Simulation summary

Within HSEsol, a (100)-oriented surface of AgAuMn (I4mm, No. 107) (6.6 Å thick) is found to have a N(E) within ~0.2 eV of EF of 0.341 states/eV per atom, a spin polarization near the Fermi level of -35.26 % and a largest on-site spin moment of 4.555 μB.
Within MVS, AgInTi (P63/mmc, No. 194) is found to have a N(E) within ~0.2 eV of EF of 0.938 states/eV per atom.
Co2Ni2Ru (C2/m, No. 12) was studied in optPBE-vdW, where its N(E) within ~0.2 eV of EF equals 1.423 states/eV per atom, its spin polarization near the Fermi level equals -22.07 % and its largest on-site spin moment equals 1.438 μB.
A (110)-oriented surface of AuCuSn (F-43m, No. 216) (10.7 Å thick) was studied in HSEsol (remark: doubtful), where its N(E) within ~0.2 eV of EF equals 0.332 states/eV per atom.